Calculated properties

When Si at the coincidence interface of Ru(0001) with Si-terminated 3C-SiC(111) (solute at its lowest-energy site, one per 0.76 nm², with SiC strained 1.4% and 1.4% to fit a 4:3 surface-cell match at 30° rotation) is calculated with r2SCAN (remark: an idealized interface, with no sites tried inside the SiC), the shortest Si-Ru distance from the solute is 2.52 Å, the shortest Si-C distance from the solute is 3.07 Å, the shortest Si-Si distance from the solute is 3.09 Å, the Bader charge of the Si solute is 0.45 e, the Hirshfeld magnetic moment of the Si solute is 0.00 μB and the Voronoi volume of the Si solute is 14.2 Å³.
We ran r2SCAN on silicon substituted for scandium at the coincidence-site-lattice (CSL) interface of Al3Sc(111) and Ru(0001) (lowest-energy site, 1 solute atom per 0.87 nm², 3:13 coincidence of surface unit cells, 16.1° in-plane rotation, Ru strained by 2.7% and 2.7%) (remark: an idealized interface, with no sites tried inside the Ru) and found that its shortest Si-Ru distance from the solute is 2.28 Å, its shortest Si-Al distance from the solute is 2.47 Å, its Bader charge of the Si solute is -0.59 e and its Voronoi volume of the Si solute is 15.2 Å³.
We ran r2SCAN on Si at the (21-31) twin boundary in hcp Ru (most stable site, one solute atom per 0.93 nm²) and found that its shortest Si-Ru distance from the solute is 2.35 Å, its Bader charge of the Si solute is 0.57 e and its Voronoi volume of the Si solute is 13.2 Å³.